DFT results

r2SCAN+rVV10 run on single Ag adatom on clean TaC(100) (remark: this method missed its lab check on metal adatoms) finished: energy change on adsorbing an isolated atom on the surface (negative if bound) = -1.809 eV
r2SCAN+rVV10 run on isolated Nb atom on a single MoSe₂ layer (remark: this method missed its lab check on metal adatoms) finished: energy change on adsorbing an isolated atom on the surface (negative if bound) = -2.172 eV
RPBE run on Y_1 on Co(0001) (remark: the same calculation in r2SCAN+rVV10 missed its lab check on metal adatoms) finished: energy change on adsorbing an isolated atom on the surface (negative if bound) = -4.576 eV
RPBE run on a single Co adatom on bare ZrN(100) (remark: the same calculation in r2SCAN+rVV10 missed its lab check on metal adatoms; the program warned about an electronic state) finished: energy change on adsorbing an isolated atom on the surface (negative if bound) = -2.467 eV
HSE06+D3(BJ)//r2SCAN+rVV10 run on a single Y adatom on bare anatase TiO2(101) (remark: the same calculation in r2SCAN+rVV10 missed its lab check on metal adatoms; the adatom is metastable, as it's lower once it enters or rearranges the surface; the program warned about an electronic state) finished: energy change on adsorbing an isolated atom on the surface (negative if bound) = -5.411 eV
PBEsol run on P_1 on W(211) (remark: not checked against measurements) finished: energy change on adsorbing an isolated atom on the surface (negative if bound) = -6.488 eV
RPBE run on single aluminum adatom on aluminum (111) with lead on a quarter of the top-layer lattice sites (remark: the same calculation in r2SCAN+rVV10 missed its lab check on metal adatoms; the adatom is metastable, as it's lower once it enters or rearranges the surface; the added element's arrangement is assumed) finished: energy change on adsorbing an isolated atom on the surface (negative if bound) = -2.525 eV
r2SCAN+rVV10 run on a single Ti adatom on Ru(10-10) (remark: this method missed its lab check on metal adatoms; the slab's magnetism may be an artefact) finished: energy change on adsorbing an isolated atom on the surface (negative if bound) = -6.055 eV
r2SCAN+rVV10 run on single Mn atom adsorbed on Cu(110) at a biaxial strain of −3% (remark: this method missed its lab check on metal adatoms) finished: energy change on adsorbing an isolated atom on the surface (negative if bound) = -3.097 eV
PBEsol run on Ni_1 on Rh(110) (remark: the same calculation in r2SCAN+rVV10 missed its lab check on metal adatoms) finished: energy change on adsorbing an isolated atom on the surface (negative if bound) = -5.135 eV
PBEsol run on single Co adatom on Mo(110) with Pt in a quarter of its top layer (remark: the same calculation in r2SCAN+rVV10 missed its lab check on metal adatoms; functionals disagree on its spin; the added element's arrangement is assumed) finished: energy change on adsorbing an isolated atom on the surface (negative if bound) = -5.198 eV
r2SCAN+rVV10 run on Mn monomer on V(110) (remark: this method missed its lab check on metal adatoms; functionals disagree on its spin; the slab's magnetism may be an artefact) finished: energy change on adsorbing an isolated atom on the surface (negative if bound) = -3.214 eV
r2SCAN+rVV10 run on a single Al adatom on monolayer MoS2 under 3% of biaxial tension (remark: this method missed its lab check on metal adatoms; may depend on the cell and k-mesh) finished: energy change on adsorbing an isolated atom on the surface (negative if bound) = -1.992 eV
r2SCAN+rVV10 run on single Cl adatom on clean RuAl(110) (remark: not checked against measurements; the program warned about an electronic state; the slab's magnetism may be an artefact) finished: energy change on adsorbing an isolated atom on the surface (negative if bound) = -3.801 eV
r2SCAN+rVV10 run on Cr_1 on Au(100) (remark: this method missed its lab check on metal adatoms) finished: energy change on adsorbing an isolated atom on the surface (negative if bound) = -2.960 eV
r2SCAN+rVV10 run on one In atom adsorbed on bare NiSi(010) (Pnma, b < a and b < c) (remark: this method missed its lab check on metal adatoms; probably depends on the cell's size; the thin slab distorts; the surface is metastable, as it has a lower form) finished: energy change on adsorbing an isolated atom on the surface (negative if bound) = -3.461 eV
PBEsol run on adsorbed Au monomer on Pt(111) stretched biaxially by 1.5% (remark: the same calculation in r2SCAN+rVV10 missed its lab check on metal adatoms) finished: energy change on adsorbing an isolated atom on the surface (negative if bound) = -3.344 eV
RPBE run on a single Sb adatom on bare TiC(100) (remark: not checked against measurements) finished: energy change on adsorbing an isolated atom on the surface (negative if bound) = -2.069 eV
rev-vdW-DF2 run on a single Na adatom on θ-TaN(0001), with a full layer of NH in the places of the next N (remark: the same calculation in r2SCAN+rVV10 missed its lab check on metal adatoms; an idealized termination) finished: energy change on adsorbing an isolated atom on the surface (negative if bound) = -1.321 eV
RPBE run on C_1 on Zn(0001) (remark: not checked against measurements; the adatom is partly embedded, or the surface buckles under it) finished: energy change on adsorbing an isolated atom on the surface (negative if bound) = -4.319 eV
RPBE run on Mg_1 on Ni(100) (remark: the same calculation in r2SCAN+rVV10 missed its lab check on metal adatoms) finished: energy change on adsorbing an isolated atom on the surface (negative if bound) = -1.946 eV
PBEsol run on single Nb adatom on clean MgO(100) (remark: the same calculation in r2SCAN+rVV10 missed its lab check on metal adatoms) finished: energy change on adsorbing an isolated atom on the surface (negative if bound) = -1.735 eV
HSE06+D3(BJ)//r2SCAN+rVV10 run on a single Co adatom on monolayer WS2 under 1.5% of biaxial tension (remark: the same calculation in r2SCAN+rVV10 missed its lab check on metal adatoms) finished: energy change on adsorbing an isolated atom on the surface (negative if bound) = -1.275 eV
HSE06+D3(BJ)//r2SCAN+rVV10 run on a single Mg adatom on Si(111), with one H on each top Si atom (remark: the same calculation in r2SCAN+rVV10 missed its lab check on metal adatoms) finished: energy change on adsorbing an isolated atom on the surface (negative if bound) = -0.293 eV
r2SCAN+rVV10 run on C_1 on Ag(110) (remark: not checked against measurements; the adatom is metastable, as it's lower once it enters or rearranges the surface) finished: energy change on adsorbing an isolated atom on the surface (negative if bound) = -3.650 eV
r2SCAN+rVV10 run on isolated Si atom on a single WSe₂ layer (remark: not checked against measurements) finished: energy change on adsorbing an isolated atom on the surface (negative if bound) = -1.195 eV
rev-vdW-DF2 run on lone iridium adatom on a hexagonal BN monolayer (remark: the same calculation in r2SCAN+rVV10 missed its lab check on metal adatoms; functionals disagree on its spin) finished: energy change on adsorbing an isolated atom on the surface (negative if bound) = -1.318 eV
RPBE run on a single Au adatom on Ta(110) under 3% of biaxial compression (remark: the same calculation in r2SCAN+rVV10 missed its lab check on metal adatoms) finished: energy change on adsorbing an isolated atom on the surface (negative if bound) = -3.707 eV
PBEsol run on O_1 on Ir(110) (remark: not checked against measurements) finished: energy change on adsorbing an isolated atom on the surface (negative if bound) = -5.994 eV
PBEsol run on single F adatom on clean GaAs(110) (remark: not checked against measurements) finished: energy change on adsorbing an isolated atom on the surface (negative if bound) = -3.980 eV
r2SCAN+rVV10 run on Y_1 on Ti(0001) (remark: this method missed its lab check on metal adatoms) finished: energy change on adsorbing an isolated atom on the surface (negative if bound) = -4.619 eV
r2SCAN+rVV10 run on a single Mo adatom on monolayer 1T-ZrS2 (remark: this method missed its lab check on metal adatoms) finished: energy change on adsorbing an isolated atom on the surface (negative if bound) = -3.575 eV